Computed values

Crystal, Symmetry, Case, Functional, Remark, Highest zone-center phonon frequency [cm⁻¹]
Cd2SrO3, P-3m1, -, PET-OMAD-S (machine-learned potential), without LO-TO splitting, 432
ZnHg4SSe4, Imm2, using the ZnCd4SSe4 cell parameters, PET-MAD-S 1.6 (machine-learned potential), without LO-TO splitting, 257